Simulation summary

La2Pd4GaAl [P-3m1] by r2SCAN meta-GGA => formation enthalpy -0.9 eV atom⁻¹
tetragonal In₁₆Co₃Sc₄ [P4/mmm] by r2SCAN meta-GGA => formation enthalpy -0.2 eV atom⁻¹